compound  case  functional  remark  energy relative to adsorbed C [eV]
subsurface interstitial C under the Ni-terminated δ-Ni2Si(100) surface  axes b < a < c, 1.9 C atoms/nm², most stable site 2.15 to 4.3 Å deep  rev-vdW-DF2  this method missed its lab check on pure metals  1.19